Computed values

| formula | symmetry | case | functional | remark | result |
|---|---|---|---|---|---|
| AgPd₂Sr₂ | P4/mbm | (100) surface plane, 7.4 Å slab | HSE06 hybrid DFT | doubtful | average DOS within approximately ±0.2 eV of the Fermi level 0.293 states/eV per atom |
| Au₅Ta | Amm2 | (010) surface plane, 8.4 Å slab | DFT (PBEsol) | doubtful: the cells may differ in a second way, such as a distortion that only some of them made, so their differences needn't come from the stated change | average DOS within approximately ±0.2 eV of the Fermi level 0.464 states/eV per atom |
| FePd6Zn5 | C2/m | (100) surface, 13.0 Å film | BEEF-vdW | - | average DOS within approximately ±0.2 eV of the Fermi level 0.437 states/eV per atom; spin polarization near the Fermi level -37.70 %; max. atomic spin moment ms 3.084 μB |
| Sn₂AuRh | P3̄m1 | (112̄0) surface plane, 10.4 Å slab | DFT-LDA | - | average DOS within approximately ±0.2 eV of the Fermi level 0.494 states/eV per atom |
| Bi₂SnZr₆ | P6̄2m | - | HSE06 hybrid DFT | - | average DOS within approximately ±0.2 eV of the Fermi level 0.263 states/eV per atom |
| Sn₂MgNa₆ | C2/m | (010) surface plane, 10.9 Å slab | DFT-LDA | - | average DOS within approximately ±0.2 eV of the Fermi level 0.196 states/eV per atom |
| hexagonal close-packed barium metal | - | (101̄0) surface plane, 7.5 Å slab | TM | - | average DOS within approximately ±0.2 eV of the Fermi level 2.470 states/eV per atom |
| CrTa₁₂ | R3̄m | (101̄1) surface plane, 4.6 Å slab | HSE06 hybrid DFT | - | average DOS within approximately ±0.2 eV of the Fermi level 0.847 states/eV per atom |
| Cu₃Ni | P4/mmm | (110) surface plane, 3.5 Å slab | r2SCAN+rVV10 | doubtful | average DOS within approximately ±0.2 eV of the Fermi level 0.615 states/eV per atom |
| Zr3Ti2TaN6 | C2/m | (010) surface, 4.7 Å film | HISS | - | average DOS within approximately ±0.2 eV of the Fermi level 0.420 states/eV per atom |
| MoTa | - | (001) thin film, parent-cubic {110} orientation, with a thickness of about 11 Å | r2SCAN meta-GGA | - | average DOS within approximately ±0.2 eV of the Fermi level 0.740 states/eV per atom |
| UAl₃ (uranium trialuminide) | Pm3̄m | (111) surface plane, 4.9 Å slab | r2SCAN meta-GGA | not the ground state | average DOS within approximately ±0.2 eV of the Fermi level 0.815 states/eV per atom; spin polarization near the Fermi level 41.38 %; max. atomic spin moment ms 2.503 μB |
| NbZr₂HfS₈ | C2/m | nanosheet, 2 layers thick | r2SCAN meta-GGA | - | average DOS within approximately ±0.2 eV of the Fermi level 0.322 states/eV per atom |
| Mg₄Ca₃ | P6₃/m | (0001) surface plane, 8.2 Å slab | r2SCAN meta-GGA | - | average DOS within approximately ±0.2 eV of the Fermi level 0.818 states/eV per atom |
| Mn4AuC2As | P-6m2 | - | HSE06 hybrid DFT | - | average DOS within approximately ±0.2 eV of the Fermi level 0.364 states/eV per atom; spin polarization near the Fermi level -13.93 %; max. atomic spin moment ms 3.181 μB |
| In₂Ni₂Ca | I4/mmm | (100) surface plane, 6.5 Å slab | v2-sregTM | - | average DOS within approximately ±0.2 eV of the Fermi level 0.605 states/eV per atom |
| InGaAs2 | Amm2 | (110) surface, 8.7 Å film | r2SCAN meta-GGA | - | average DOS within approximately ±0.2 eV of the Fermi level 0.264 states/eV per atom |
| Rh₃Si | I4/mcm | (101) surface plane, 6.5 Å slab | r2SCAN+SOC | - | average DOS within approximately ±0.2 eV of the Fermi level 0.968 states/eV per atom |
| PdPt₂Fe₃ | P4/mmm | - | r2SCAN meta-GGA | - | average DOS within approximately ±0.2 eV of the Fermi level 0.574 states/eV per atom; spin polarization near the Fermi level -52.69 %; max. atomic spin moment ms 3.178 μB |
| Ag₄Zr | - | (001) thin film, slab thickness ca. 14 Å, Miller indices {110} in the underlying cubic lattice, Cu substitution at the outermost Ag positions | HSE06 hybrid DFT | - | average DOS within approximately ±0.2 eV of the Fermi level 0.384 states/eV per atom |
| AlZnCuPd | - | (110) thin film, around 11 angstroms thick, outermost aluminum swapped out for gallium | HSE06 hybrid DFT | doubtful | average DOS within approximately ±0.2 eV of the Fermi level 0.254 states/eV per atom |
| Pt₂Ta | - | (001) thin film, around 10 angstroms thick, outermost platinum swapped out for nickel | r2SCAN meta-GGA | - | average DOS within approximately ±0.2 eV of the Fermi level 0.626 states/eV per atom |
| Ir2Rh3 | P21/m | (010) surface, 3.8 Å film | HISS+SOC | - | average DOS within approximately ±0.2 eV of the Fermi level 0.929 states/eV per atom |
| Al₂Sr₃Si₂ | Immm | (010) surface plane, 7.1 Å slab | HSEsol | - | average DOS within approximately ±0.2 eV of the Fermi level 0.468 states/eV per atom |